Computed values

According to r²SCAN, CaSe3 [Pc] (on the lattice of BaSe3) (remark: doubtful: it relaxed to a cell whose proportions differ from the given one's by over 8%; without LO-TO splitting) has a top zone-centre optical mode of 250 cm-1.
According to HSE, cubic Laves phase Cr₂Ti (+1% uniaxial deformation along [111], cell otherwise fixed) (remark: without LO-TO splitting) has a top zone-centre optical mode of 400 cm-1.